compound & space group & case & functional & remark & result \\
\hline
AgWHf$_{2}$ & P4/mmm, No. 123 & - & DFT (r2SCAN) & - & cell volume per atom 19.1 Å³/atom \\
α-diplatinum silicide & - & ε$_{biax}$ = -1.2% in the (100) plane & DFT (PBEsol) & - & lowest optical phonon frequency at Γ (imaginary shown as negative) 144.9 cm⁻¹ \\
BaCu2P2 & I4/mmm & - & DFT (PBEsol) & - & B$_{0}$ 75 GPa \\
Ag$_{2}$BaSi$_{2}$ & I4/mmm, No. 139 & - & hybrid DFT (HSE06) & - & cell volume per atom 21.8 Å³/atom \\
MnTi$_{2}$B$_{2}$ & Cmmm, No. 65 & - & DFT (r2SCAN) & - & calculated band gap 0.00 eV \\
InNb$_{5}$ & P4/mmm, No. 123 & +3.6% (001) biaxial strain, out-of-plane dimension fixed & DFT (r2SCAN) & without LO-TO splitting & highest phonon wavenumber at q = 0 (without LO–TO splitting) 204 cm⁻¹ \\
AuNiCaSi$_{2}$ & I-4m2, No. 119 & - & DFT (PBEsol) & - & cell volume per atom 16.7 Å³/atom \\
Si$_{6}$CSn$_{2}$Ge$_{3}$ & C2, No. 5 & ε$_{biax}$ = -0.8% in the (001) plane & DFT (r2SCAN) & - & a 12.05 Å; lattice parameter b 5.453 Å; length of lattice vector c 7.813 Å; D$_{calc}$ 4.309 g/cm³; mean nearest-neighbour distance 2.219 Å; shortest bond length from Ge to its first coordination sphere 2.342 Å \\
Lu$_{3}$MgO & Pm-3m, No. 221 & - & DFT (r2SCAN) & - & intrinsic resistivity at 300 K 35.5 uOhm cm \\
Nb4C3 & R3m & - & DFT (r2SCAN) & - & E$_{f}$ -0.64 eV atom⁻¹ \\
VLiS$_{3}$ & P1, No. 1 & - & AM05 & - & calculated band gap 0.94 eV \\
Ni4InAl3 & P4/mmm & - & DFT (r2SCAN) & - & D$_{calc}$ 7.102 g/cm³; mean nearest-neighbour distance 2.496 Å; a 2.925 Å; length of lattice vector c 11.77 Å; mean bond length between the In site and its 8 nearest neighbours 2.732 Å \\